DFT results

LDA run on B20 PtAl in P213, V substituting for Al, 1 in 32 finished: density of states within about 0.4 eV of the Fermi level = 0.205 states/eV per atom
mBEEF run on Si4TaZr5 in P4/m finished: density of states within about 0.4 eV of the Fermi level = 0.600 states/eV per atom
r2SCAN run on BaCoO6SrW in F-43m, neutral vacancy on the Ba sublattice (V_Ba), simulation box of 40 atoms (remark: not the ground state; doubtful: the run may have ended in a false, metastable or unconverged electronic or spin state) finished: density of states within about 0.4 eV of the Fermi level = 0.232 states/eV per atom, spin polarisation near the Fermi level = -91.78 %
LDA run on Cr3Pt5 in Cmmm finished: density of states within about 0.4 eV of the Fermi level = 1.318 states/eV per atom, spin polarisation near the Fermi level = 39.13 %, largest spin moment on one atom = 2.580 μB
HSE06 run on Al2CrCuPt2Ti2 in P-4m2 finished: density of states within about 0.4 eV of the Fermi level = 0.264 states/eV per atom
AM05 run on Al2Cu2IrNiTi2 in P-4m2 finished: density of states within about 0.4 eV of the Fermi level = 0.574 states/eV per atom
optB88-vdW run on BaIrZnIn in R3m finished: density of states within about 0.4 eV of the Fermi level = 0.580 states/eV per atom
LDA run on TiTaNb2Co8 in P-4m2 finished: density of states within about 0.4 eV of the Fermi level = 1.466 states/eV per atom
r2SCAN+rVV10 run on CuNiZnZr in F-43m, substitutional Co impurity at the Ni site (Co_Ni), 1-in-8 replacement finished: density of states within about 0.4 eV of the Fermi level = 0.628 states/eV per atom, spin polarisation near the Fermi level = 1.65 %, net spin moment of the cell = 0.691 μB, largest spin moment on one atom = 1.603 μB
r2SCAN run on Mg4AlSn in P4/mmm, neutral H interstitial, 24-atom cell finished: density of states within about 0.4 eV of the Fermi level = 0.280 states/eV per atom
r2SCAN run on Co7Mn2Nb3 in C2/m finished: density of states within about 0.4 eV of the Fermi level = 0.977 states/eV per atom, spin polarisation near the Fermi level = -12.92 %, largest spin moment on one atom = 3.128 μB
AM05 run on CoFeSi in P-62m, neutral Fe on the Co site (Fe_Co), simulation box of 27 atoms finished: density of states within about 0.4 eV of the Fermi level = 0.901 states/eV per atom, spin polarisation near the Fermi level = -54.81 %, net spin moment of the cell = 26.11 μB, largest spin moment on one atom = 2.384 μB